formula & symmetry & functional & mean atomic volume [Å^3/atom] \\
\hline
AlAcTeO6 & P312, No. 149 & HSE06 & 13 \\